Simulation summary

r2SCAN+D3(BJ) gives PdO2F2 (P-1) a theoretical E_g of 1.15 eV.